First-principles data

[r²SCAN+rVV10] KSnSb (#186), T/K = 600: lattice component of thermal conductivity (κ_l) = 1.1 W/m-K, phonon thermal conductivity of the isotopically pure crystal = 1.1 W/m-K, polycrystalline lattice thermal conductivity (100 nm grain size) = 0.83 W/m-K, lattice thermal diffusivity α_L = 0.93 mm²/s, C_V = 1.15 MJ/(m³ K), heat-capacity-weighted relative anharmonic linewidth (% of phonon frequency) = 5.3
[r2SCAN] Cs₂SnGe₃O₉ (#176), T/K = 300: κ_lat (a axis) = 1.6 W/m-K, b-direction phonon thermal conductivity k_ph = 1.6 W/m-K, c-axis phonon thermal conductivity k_ph = 2.3 W/m-K
[r²SCAN+U] BaCo₂(PO₄)₂ (#148), T/K = 300: κ_lat (a axis) = 4.8 W/m-K, b-direction phonon thermal conductivity k_ph = 4.8 W/m-K, c-axis phonon thermal conductivity k_ph = 2.0 W/m-K
[r2SCAN] Na₂Cr₂TiS₆ (#12), T/K = 300: lattice component of thermal conductivity (κ_l) = 3.2 W/m-K, phonon thermal conductivity of the isotopically pure crystal = 3.3 W/m-K, polycrystalline lattice thermal conductivity (100 nm grain size) = 2.5 W/m-K, lattice thermal diffusivity α_L = 1.7 mm²/s, C_V = 1.93 MJ/(m³ K), heat-capacity-weighted relative anharmonic linewidth (% of phonon frequency) = 2.3
[r2SCAN] SrRh₂(P₂O₇)₂ (#2), T/K = 600: κ_lat (a axis) = 1.9 W/m-K, b-direction phonon thermal conductivity k_ph = 2.1 W/m-K, c-axis phonon thermal conductivity k_ph = 1.7 W/m-K
[r²SCAN+U] Cs₂NaMnF₆ (#12), T/K = 300: κ_lat (a axis) = 1.1 W/m-K, b-direction phonon thermal conductivity k_ph = 1.1 W/m-K, c-axis phonon thermal conductivity k_ph = 0.96 W/m-K
[r²SCAN+rVV10] CsRbWS4 (P21/m), at 300 K: lattice component of thermal conductivity (κ_l) = 0.49 W/m-K, phonon thermal conductivity of the isotopically pure crystal = 0.49 W/m-K, polycrystalline lattice thermal conductivity (100 nm grain size) = 0.43 W/m-K, lattice thermal diffusivity α_L = 0.41 mm²/s, C_V = 1.20 MJ/(m³ K), heat-capacity-weighted relative anharmonic linewidth (% of phonon frequency) = 5.8
[r2SCAN] ordered In₀.₇₅Al₀.₂₅N (#8), T/K = 300: lattice component of thermal conductivity (κ_l) = 59 W/m-K, phonon thermal conductivity of the isotopically pure crystal = 59 W/m-K, polycrystalline lattice thermal conductivity (100 nm grain size) = 19 W/m-K, lattice thermal diffusivity α_L = 27 mm²/s, C_V = 2.17 MJ/(m³ K), heat-capacity-weighted relative anharmonic linewidth (% of phonon frequency) = 0.38
[r²SCAN+U+rVV10] TiCl3 (C2/c), at 600 K: lattice component of thermal conductivity (κ_l) = 1.4 W/m-K, phonon thermal conductivity of the isotopically pure crystal = 1.4 W/m-K, polycrystalline lattice thermal conductivity (100 nm grain size) = 1.3 W/m-K, lattice thermal diffusivity α_L = 0.83 mm²/s, C_V = 1.67 MJ/(m³ K), heat-capacity-weighted relative anharmonic linewidth (% of phonon frequency) = 5.0
[r²SCAN+U+rVV10] CoMn₅O₁₂ (#12), T/K = 300: κ_lat (a axis) = 160 W/m-K, b-direction phonon thermal conductivity k_ph = 140 W/m-K, c-axis phonon thermal conductivity k_ph = 8.7 W/m-K
[r²SCAN+U] weberite-type Ba₂U₂O₇, T/K = 300: κ_lat (a axis) = 1.6 W/m-K, b-direction phonon thermal conductivity k_ph = 1.7 W/m-K, c-axis phonon thermal conductivity k_ph = 1.6 W/m-K
[r2SCAN] Ir2S3 (Pbcn), at 600 K: κ_lat (a axis) = 9.9 W/m-K, b-direction phonon thermal conductivity k_ph = 14 W/m-K, c-axis phonon thermal conductivity k_ph = 13 W/m-K
[r2SCAN] BiZn2SbO6 (R3), at 300 K: κ_lat (a axis) = 1.9 W/m-K, b-direction phonon thermal conductivity k_ph = 1.9 W/m-K, c-axis phonon thermal conductivity k_ph = 1.5 W/m-K
[r²SCAN+U] CoGaAlO₄ (#91), T/K = 600: κ_lat (a axis) = 8.4 W/m-K, b-direction phonon thermal conductivity k_ph = 8.4 W/m-K, c-axis phonon thermal conductivity k_ph = 9.3 W/m-K
[r2SCAN] NaSr2IO6 (P21/c), at 600 K: lattice component of thermal conductivity (κ_l) = 1.1 W/m-K, phonon thermal conductivity of the isotopically pure crystal = 1.1 W/m-K, polycrystalline lattice thermal conductivity (100 nm grain size) = 1.0 W/m-K, lattice thermal diffusivity α_L = 0.40 mm²/s, C_V = 2.84 MJ/(m³ K), heat-capacity-weighted relative anharmonic linewidth (% of phonon frequency) = 6.7
[r2SCAN] MgZn₂F₆ (#162), T/K = 300: κ_lat (a axis) = 6.1 W/m-K, b-direction phonon thermal conductivity k_ph = 6.1 W/m-K, c-axis phonon thermal conductivity k_ph = 6.0 W/m-K
[r²SCAN+U] cobalt metastannate (#148), T/K = 600: lattice component of thermal conductivity (κ_l) = 5.1 W/m-K, phonon thermal conductivity of the isotopically pure crystal = 5.1 W/m-K, polycrystalline lattice thermal conductivity (100 nm grain size) = 3.6 W/m-K, lattice thermal diffusivity α_L = 1.5 mm²/s, C_V = 3.38 MJ/(m³ K), heat-capacity-weighted relative anharmonic linewidth (% of phonon frequency) = 3.6
[r²SCAN+U] FeGaF₆ (#148), T/K = 600: κ_lat (a axis) = 3.7 W/m-K, b-direction phonon thermal conductivity k_ph = 3.7 W/m-K, c-axis phonon thermal conductivity k_ph = 5.2 W/m-K
[r2SCAN] Ca₃AlP₃ (#64), T/K = 600: lattice component of thermal conductivity (κ_l) = 1.6 W/m-K, phonon thermal conductivity of the isotopically pure crystal = 1.6 W/m-K, polycrystalline lattice thermal conductivity (100 nm grain size) = 1.3 W/m-K, lattice thermal diffusivity α_L = 0.95 mm²/s, C_V = 1.72 MJ/(m³ K), heat-capacity-weighted relative anharmonic linewidth (% of phonon frequency) = 4.3
[r²SCAN+U] Sc₂CrVO₆ (#146), T/K = 300: lattice component of thermal conductivity (κ_l) = 14 W/m-K, phonon thermal conductivity of the isotopically pure crystal = 14 W/m-K, polycrystalline lattice thermal conductivity (100 nm grain size) = 9.2 W/m-K, lattice thermal diffusivity α_L = 4.9 mm²/s, C_V = 2.90 MJ/(m³ K), heat-capacity-weighted relative anharmonic linewidth (% of phonon frequency) = 1.3
[r2SCAN] Sr₃Mg₂Cu₂P₄ (#164), T/K = 300: lattice component of thermal conductivity (κ_l) = 4.2 W/m-K, phonon thermal conductivity of the isotopically pure crystal = 4.2 W/m-K, polycrystalline lattice thermal conductivity (100 nm grain size) = 3.1 W/m-K, lattice thermal diffusivity α_L = 2.4 mm²/s, C_V = 1.76 MJ/(m³ K), heat-capacity-weighted relative anharmonic linewidth (% of phonon frequency) = 1.6
[r2SCAN] La₂Te₄O₁₁ (#15), T/K = 300: lattice component of thermal conductivity (κ_l) = 1.6 W/m-K, phonon thermal conductivity of the isotopically pure crystal = 1.6 W/m-K, polycrystalline lattice thermal conductivity (100 nm grain size) = 1.3 W/m-K, lattice thermal diffusivity α_L = 0.75 mm²/s, C_V = 2.07 MJ/(m³ K), heat-capacity-weighted relative anharmonic linewidth (% of phonon frequency) = 3.3
[r²SCAN+U] Sr₆ScCr(BO₃)₆ (#148), T/K = 600: κ_lat (a axis) = 1.4 W/m-K, b-direction phonon thermal conductivity k_ph = 1.4 W/m-K, c-axis phonon thermal conductivity k_ph = 1.9 W/m-K
[r²SCAN+U] ordered Mg₀.₅Zn₀.₅MnO₃ (#146), T/K = 600: κ_lat (a axis) = 5.9 W/m-K, b-direction phonon thermal conductivity k_ph = 5.9 W/m-K, c-axis phonon thermal conductivity k_ph = 4.0 W/m-K